Simulation summary

crystal & space group & method & softest optical mode frequency at q = 0 (negative if unstable) [cm⁻¹] \\
\hline
In$_5$AsSb$_4$ & R3m & PET-MAD-S 1.6 (machine-learned potential) & 27.15 \\
AgAuNiIn & P3m1 & HSE06 & 50.80 \\